Calculated properties

## NH* + * → H* + N* on Pt(111), with * a surface site
rev-vdW-DF2 results
transition-state N–H bond length for the bond being broken: 1.48 angstrom
rigid-slab imaginary frequency at the first-order saddle point, given as a positive number: 1139 1/cm
net adsorbate charge at the transition state from Bader analysis: -0.44 e
E_ZPE(TS) − E_ZPE(IS): -0.17 eV

## elementary reaction NH₂* → NH* + H* on Si-terminated WSi₂(112) (tetragonal phase) at a preadsorbed Si coverage of 14.5 nm⁻², 1.24 nm² cell
rev-vdW-DF2 results
remark: the surface itself rearranges; the layer rearranges into a lower form than its reference; the search may have missed a lower arrangement of the layer
transition-state N–H bond length for the bond being broken: 1.52 angstrom
rigid-slab imaginary frequency at the first-order saddle point, given as a positive number: 1185 1/cm
net adsorbate charge at the transition state from Bader analysis: -1.34 e
E_ZPE(TS) − E_ZPE(IS): -0.14 eV

## Hf(NH₃)I₃(ads) → Hf(NH₂)I₃(ads) + H(ads) on HfN(100) with mixed Hf/N termination
rev-vdW-DF2 results
remark: the barrier may be too low, as DFT didn't follow the whole path
transition-state N–H bond length for the bond being broken: 1.30 angstrom
rigid-slab imaginary frequency at the first-order saddle point, given as a positive number: 1209 1/cm
net adsorbate charge at the transition state from Bader analysis: -0.72 e
E_ZPE(TS) − E_ZPE(IS): -0.18 eV

## CCHNH(ads) → CCHN(ads) + H(ads) on CoSi₂(110) with mixed Co/Si termination
rev-vdW-DF2 results
transition-state N–H bond length for the bond being broken: 1.50 angstrom
rigid-slab imaginary frequency at the first-order saddle point, given as a positive number: 1131 1/cm
net adsorbate charge at the transition state from Bader analysis: -2.25 e
E_ZPE(TS) − E_ZPE(IS): -0.18 eV